According to DFT-HSE06, a Zn–Zn defect pair (ZnSi–ZnSi) in Si (elemental silicon) (charge -1, spin 1/2, about C2h symmetry, nucleus: Si with 4 Si at 2.36 Å, 3.84 Å from the atom with the most spin, mean of 4 alike) (remark: probably depends on the cell's size; the isotropic part lacks core polarization) has a ²⁹Si isotropic hf coupling (A$_{xx}$ + A$_{yy}$ + A$_{zz}$)/3 of -3.66 MHz and a ²⁹Si anisotropic hyperfine parameter b (with A∥ = a + 2b) of -1.80 MHz.
At the DFT-HSE06 level, a C–O defect pair (CSi–ON) in β-trisilicon tetranitride (charge -2, spin 1/2, on the N site with 3 Si at a mean 1.74 Å, about C1 symmetry, nucleus: Si with 4 N at 1.72 to 1.77 Å, 3.04 Å from the atom with the most spin) (remark: the isotropic part lacks core polarization) shows a ²⁹Si isotropic hf coupling (A$_{xx}$ + A$_{yy}$ + A$_{zz}$)/3 of -17.8 MHz and a ²⁹Si anisotropic hyperfine parameter b (with A∥ = a + 2b) of -2.61 MHz.
At the r²SCAN on HSE06 geometries level, Cl on C's site in 3C-SiC (F-43m) (3C polytype, charge +2, spin 1/2, about Td symmetry, nucleus: Si with 4 C at 1.87 to 1.90 Å, 3.13 Å from the atom with the most spin, mean of 12 alike) (remark: the cell is far too small for this state; the isotropic part lacks core polarization) shows a ²⁹Si isotropic hf coupling (A$_{xx}$ + A$_{yy}$ + A$_{zz}$)/3 of -2.46 MHz and a ²⁹Si anisotropic hyperfine parameter b (with A∥ = a + 2b) of -0.78 MHz.
According to DD-PBE0 on HSE06 geometries, a C–vacancy defect pair (CSi–VSi) in low quartz (silicon dioxide) (charge -3, spin 1/2, about C1 symmetry, nucleus: Si with 4 O at 1.60 to 1.64 Å, 1.6 Å from the atom with the most spin) (remark: HSE06, which gave the structure, may spread the hole too far; the isotropic part lacks core polarization) has a ²⁹Si isotropic hf coupling (A$_{xx}$ + A$_{yy}$ + A$_{zz}$)/3 of 39.7 MHz and a ²⁹Si anisotropic hyperfine parameter b (with A∥ = a + 2b) of -2.31 MHz.
According to DD-PBE0 on HSE06 geometries, a C–vacancy defect pair (CN–VO) in sinoite (disilicon dinitride oxide) (charge +2, spin 1/2, about C1 symmetry, nucleus: Si with 1 O at 1.62 Å, 2 N at 1.71 to 1.75 Å and 1 C at 1.80 Å, 1.8 Å from the atom with the most spin) (remark: the isotropic part lacks core polarization) has a ²⁹Si isotropic hf coupling (A$_{xx}$ + A$_{yy}$ + A$_{zz}$)/3 of 40.0 MHz and a ²⁹Si anisotropic hyperfine parameter b (with A∥ = a + 2b) of -1.23 MHz.